[MACE-MPA-0 (machine-learned potential)] CoV5Ge2 (P-4m2, No. 115): formation energy = -0.31 eV per atom
[RPA@r²SCAN] AlTiN2 (R-3m, No. 166): formation energy = -1.48 eV per atom
[HSE06+D3(BJ)] C5H5NTe3 (P-1, No. 2) (remark: doubtful: it includes the strain energy of another functional's geometry): formation energy = 0.34 eV per atom
[hybrid DFT (HSE06)] CrMn2Se4 (P-42m, No. 111) (remark: doubtful: it includes the strain energy of another functional's geometry): formation energy = -0.52 eV per atom